First-principles data

WRu3 (No. 221) | r²SCAN+rVV10 | stiffness matrix element C44: 250.8 GPa | ν (Hill average): 0.269 | longitudinal wave velocity of the polycrystalline aggregate: 6.412 km s⁻¹ | isotropic aggregate VS: 3.607 km s⁻¹ | θD from elastic constants: 495.0 K
HfB (No. 225), lattice parameters set to HfC values | DFT-r2SCAN (remark: doubtful) | stiffness matrix element C44: 71.93 GPa
Cd3SnS2Te2 (No. 123) | PET-OMat-S (machine-learned potential) | stiffness matrix element C44: 17.41 GPa | ν (Hill average): 0.309 | longitudinal wave velocity of the polycrystalline aggregate: 3.592 km s⁻¹ | isotropic aggregate VS: 1.887 km s⁻¹ | θD from elastic constants: 211.6 K
Sn3As4 (P-43m) | PBEsol+D3(BJ) | stiffness matrix element C44: 33.24 GPa | ν (Hill average): 0.276 | longitudinal wave velocity of the polycrystalline aggregate: 3.681 km s⁻¹ | isotropic aggregate VS: 2.049 km s⁻¹ | θD from elastic constants: 229.9 K
CuS (F-43m) | DFT-PBEsol | stiffness matrix element C44: 23.96 GPa | ν (Hill average): 0.424 | longitudinal wave velocity of the polycrystalline aggregate: 4.998 km s⁻¹ | isotropic aggregate VS: 1.813 km s⁻¹ | θD from elastic constants: 239.1 K
Ba2HfMnO6 (No. 123) | SevenNet-l3i5 (machine-learned potential) (remark: not the ground state) | stiffness matrix element C44: 90.59 GPa
Mg3CuZn2O6 (P3m1) | MACE-MPA-0 (machine-learned potential) | stiffness matrix element C44: 36.25 GPa
ZrP (No. 225) | DFT-PBEsol | stiffness matrix element C44: 50.94 GPa | ν (Hill average): 0.259 | longitudinal wave velocity of the polycrystalline aggregate: 6.790 km s⁻¹ | isotropic aggregate VS: 3.875 km s⁻¹ | θD from elastic constants: 489.9 K
Na2BiAsSnS6 (No. 143) | MACE-MPA-0 (machine-learned potential) | stiffness matrix element C44: 4.05 GPa | ν (Hill average): 0.337 | longitudinal wave velocity of the polycrystalline aggregate: 3.182 km s⁻¹ | isotropic aggregate VS: 1.579 km s⁻¹ | θD from elastic constants: 181.2 K
AgCu2AuSn2 (No. 107) | PET-OMat-S (machine-learned potential) | stiffness matrix element C44: 31.27 GPa | ν (Hill average): 0.354 | longitudinal wave velocity of the polycrystalline aggregate: 3.399 km s⁻¹ | isotropic aggregate VS: 1.613 km s⁻¹ | θD from elastic constants: 203.5 K
ordered Mg0.5Hg0.5Te (No. 156) | MACE-MPA-0 (machine-learned potential) | stiffness matrix element C44: 11.05 GPa | ν (Hill average): 0.328 | longitudinal wave velocity of the polycrystalline aggregate: 3.046 km s⁻¹ | isotropic aggregate VS: 1.540 km s⁻¹ | θD from elastic constants: 155.9 K
ordered Ta0.5Nb0.5O2 (No. 113) | MACE-MPA-0 (machine-learned potential) | stiffness matrix element C44: 69.15 GPa | ν (Hill average): 0.366 | longitudinal wave velocity of the polycrystalline aggregate: 6.710 km s⁻¹ | isotropic aggregate VS: 3.087 km s⁻¹ | θD from elastic constants: 450.8 K
CoNi5O6 (No. 164) | rigid-ion Morse (force field) | stiffness matrix element C44: 109.7 GPa
Nb4Ni3P8 (No. 115) | SevenNet-l3i5 (machine-learned potential) | stiffness matrix element C44: 55.66 GPa
ordered AlSe0.5S0.5 (No. 187) | PET-OMat-S+D3(BJ) (machine-learned potential) | stiffness matrix element C44: 9.50 GPa | ν (Hill average): 0.253
ordered InP0.5As0.5 (No. 156) | PET-OMat-S (machine-learned potential) | stiffness matrix element C44: 23.64 GPa | ν (Hill average): 0.274 | Vickers hardness (empirical model): 4.164 GPa | longitudinal wave velocity of the polycrystalline aggregate: 4.221 km s⁻¹ | isotropic aggregate VS: 2.356 km s⁻¹ | θD from elastic constants: 257.1 K
LaAg5 (No. 191) | MACE-MPA-0 (machine-learned potential) | stiffness matrix element C44: 22.30 GPa | ν (Hill average): 0.325 | longitudinal wave velocity of the polycrystalline aggregate: 3.445 km s⁻¹ | isotropic aggregate VS: 1.753 km s⁻¹ | θD from elastic constants: 208.7 K
W2Ge3C5 (No. 119) | PET-MAD-S 1.6 (machine-learned potential) | stiffness matrix element C44: 39.88 GPa | ν (Hill average): 0.364 | longitudinal wave velocity of the polycrystalline aggregate: 5.574 km s⁻¹ | isotropic aggregate VS: 2.579 km s⁻¹ | θD from elastic constants: 374.4 K
SrAlSiH (No. 156), lattice parameters set to SrAlGeH values | PET-OMAD-S (machine-learned potential) | stiffness matrix element C44: 40.87 GPa | ν (Hill average): 0.185 | longitudinal wave velocity of the polycrystalline aggregate: 5.598 km s⁻¹ | isotropic aggregate VS: 3.480 km s⁻¹ | θD from elastic constants: 430.1 K
TaPtAl2 (No. 139) | PET-OMat-S (machine-learned potential) | stiffness matrix element C44: 12.58 GPa | ν (Hill average): 0.438 | longitudinal wave velocity of the polycrystalline aggregate: 4.148 km s⁻¹ | isotropic aggregate VS: 1.379 km s⁻¹ | θD from elastic constants: 185.6 K
ZrSnTe (No. 129), lattice parameters set to ZrGeTe values | MACE-MPA-0 (machine-learned potential) | stiffness matrix element C44: 80.89 GPa | ν (Hill average): 0.287 | longitudinal wave velocity of the polycrystalline aggregate: 5.697 km s⁻¹ | isotropic aggregate VS: 3.113 km s⁻¹ | θD from elastic constants: 371.1 K
SnSi2Ge3 (P3m1) | PET-OMat-S (machine-learned potential) | stiffness matrix element C44: 33.33 GPa
HgZn4S3Se2 (No. 160) | Stillinger-Weber (force field) | stiffness matrix element C44: 28.02 GPa | ν (Hill average): 0.339 | longitudinal wave velocity of the polycrystalline aggregate: 4.598 km s⁻¹ | isotropic aggregate VS: 2.271 km s⁻¹ | θD from elastic constants: 271.1 K
ordered Hg0.25Zn0.75Te (No. 156) | Stillinger-Weber (force field) | stiffness matrix element C44: 15.73 GPa | ν (Hill average): 0.334 | longitudinal wave velocity of the polycrystalline aggregate: 3.417 km s⁻¹ | isotropic aggregate VS: 1.707 km s⁻¹ | θD from elastic constants: 184.3 K
Ba2ZrTiO6 (No. 123) | rigid-ion Morse (force field) | stiffness matrix element C44: 101.2 GPa
In2GaAlO6 (No. 146) | SevenNet-l3i5 (machine-learned potential) | stiffness matrix element C44: 68.19 GPa | ν (Hill average): 0.293 | longitudinal wave velocity of the polycrystalline aggregate: 6.465 km s⁻¹ | isotropic aggregate VS: 3.497 km s⁻¹ | θD from elastic constants: 522.0 K
BaSrZr2O6 (No. 25) | rigid-ion Morse (force field) (remark: doubtful) | stiffness matrix element C44: 75.59 GPa | ν (Hill average): 0.263 | longitudinal wave velocity of the polycrystalline aggregate: 7.429 km s⁻¹ | isotropic aggregate VS: 4.212 km s⁻¹ | θD from elastic constants: 570.8 K
In2GaSb3 (No. 164) | MACE-MPA-0 (machine-learned potential) | stiffness matrix element C44: 32.63 GPa
Li3Au (No. 225) | DFT (LDA) | stiffness matrix element C44: 31.30 GPa | ν (Hill average): 0.372
ScBi2AlO6 (R3) | SevenNet-l3i5 (machine-learned potential) | stiffness matrix element C44: 49.95 GPa | ν (Hill average): 0.340 | longitudinal wave velocity of the polycrystalline aggregate: 5.319 km s⁻¹ | isotropic aggregate VS: 2.621 km s⁻¹ | θD from elastic constants: 369.0 K
Cu | DFT-r2SCAN | stiffness matrix element C44: 89.92 GPa | ν (Hill average): 0.342 | longitudinal wave velocity of the polycrystalline aggregate: 5.080 km s⁻¹ | isotropic aggregate VS: 2.487 km s⁻¹ | θD from elastic constants: 368.7 K [expt.: C44 75 GPa (cubic, single crystal, 298 K), Poisson's ratio 0.343 (annealed), longitudinal speed of sound 4660 m/s (sheet, grade M-1, acoustic wave velocities), transverse speed of sound 2270 m/s, or 2.27 km/s (298 K, rolled), Debye temperature 345 K (0 K, from elastic constants)]
Ba2TiO4 (No. 139) | CHGNet 0.3.0 (machine-learned potential) | stiffness matrix element C44: 33.79 GPa | ν (Hill average): 0.288 | longitudinal wave velocity of the polycrystalline aggregate: 5.023 km s⁻¹ | isotropic aggregate VS: 2.739 km s⁻¹ | θD from elastic constants: 362.0 K